First-principles data

According to optPBE-vdW, a neutral vacant germanium site (site 3 of 6) in orthorhombic ordered Sn0.25Si0.25Ge0.5 (Pmm2, orthorhombic) (32-atom cell, from the pure elements) (remark: doubtful: it includes the strain energy of another functional's geometry) has an E_f of 1.8 eV.
According to r2SCAN, aluminum at the tin position (site 2 of 4) in triclinic Sn4GeSi7 (P1, triclinic) (1 in 12) has a unit-cell parameter a of 4.035 Å, a lattice parameter b of 8.260 Å, a c-axis lattice parameter of 9.284 Å, a mean dopant-site bond length (CN = 4) of 2.582 Å and a volumetric strain based on volume per atom of -1.135 %.
According to LDA, a neutral vacant arsenic site in rhombohedral Cs2K2HgAs2 (R-3m, rhombohedral) (28-atom cell) (remark: doubtful) has a total spin moment per cell of 0.000 μB and a maximum spin magnetic moment on a single atom of 0.000 μB.
At the PBEsol level, the (010) surface of Cs2AgCl7 (I4/mmm) (11.3 Å film) shows a calculated minimum direct band gap of 0.793 eV.